Crystal & Symmetry & System & Theory & Largest local magnetic moment (spin contribution) [μB] \\
\hline
TiHfNi$_2$O$_6$ & R3, rhombohedral & biaxially strained by +0.8% in the (0001) plane & GGA-PBEsol & 1.523 \\
Fe$_9$Si$_4$C$_2$ & I-42m, tetragonal & - & GGA-PBE & 0.000 \\
CrLiC$_2$O$_6$ & R32, rhombohedral & - & GGA-PBEsol & 2.738 \\
Mn$_3$Cr$_5$Nb$_2$Zr$_2$ & P6$_3$/mmc, hexagonal & - & GGA-PBE & 1.190 \\